Simulation summary

[V(C₂H₆O₇P₂)(H₂O)₄]+ in water, octahedral, triplet, ligand bound by 2 phosphoryl O, protonated at alcohol O and phosphoryl O ×2; ligand, in any protonation state: 1-hydroxyethane-1,1-diphosphonate by B3LYP-D4/C-PCM with 12 explicit outer waters -> mean coordination bond length ⟨V–O(phosphoryl)⟩ 1.984 Å, mean bond length ⟨V–Ow⟩ 2.039 Å, H-bond count with outer waters (solute as donor) 7, number of hydrogen bonds donated to the solute by outer-shell water molecules 5